Compound & Space group & Case & Functional & Calculated smallest direct gap [eV] \\
\hline
TiSiO4 & P2 & +1.6% uniaxial strain along [010] & hybrid DFT (HSE06) & 5.731 \\
Y2ScInN4 & I4/mmm & - & HSE03 & 1.240 \\